formula & space group & system & functional & result \\
\hline
CoW$_{3}$N$_{6}$ & Cm, #8 & - & DFT (r2SCAN) & bulk modulus 209 GPa \\
LiMg$_{12}$Ni$_{4}$TcO$_{18}$ & P4/nmm, #129 & - & r²SCAN+U & formation energy -2.5 eV/atom \\
Se$_{3}$S & C2, #5 & - & r²SCAN+rVV10 & density 4.25 g/cm³; energy above competing phases 16 meV/atom; cohesive energy 2.78 eV/atom \\
BaTi$_{8}$NbGa$_{26}$AlO$_{5}$ & Amm2, #38 & - & DFT (r2SCAN) & formation energy -0.8 eV/atom \\
PuO2(SO4) & P21/c & - & r²SCAN+rVV10 & shear modulus 17 GPa; Young's modulus 42 GPa \\
TbY$_{3}$Au$_{2}$As$_{4}$ & P6$_{3}$/mmc, #194 & - & DFT (r2SCAN) & formation energy -1.4 eV/atom \\
Pd3Al4Ge & R3m & (10-14) surface & DFT (r2SCAN) & surface energy 1.2 J/m2 \\
K$_{4}$Cu$_{2}$Te$_{2}$S & C2/c, #15 & - & r²SCANh & calculated least direct gap 3.11 eV; density 3.01 g/cm³; energy above competing phases 48 meV/atom \\